First-principles data

r2SCAN run on amorphous InGaZnO4 with a low mass density of 4.75 g cm⁻³, Zn atom (neighbours O at 1.94, 1.98, 1.99 and 2.44 Å; H at 1.78 Å; nearest metal Ga at 2.92 Å; 1.78 Å from the defect) at an O vacancy holding two H (charge 0; as two H on metals; the missing O was bonded to 2 In and 1 Zn; nearest metals In at 2.1 Å, In at 2.5 Å, Zn at 2.5 Å, Zn at 2.6 Å and Zn at 3.7 Å) (remark: not checked against measurements; a learned potential made the glass; with the core hole its sign may differ) finished: initial-state chemical shift of the Zn 1s binding energy from its mean in the defect-free film = 0.60 eV, initial-state Zn 1s core-level binding energy shift relative to the same atom in the defect-free structure = -0.04 eV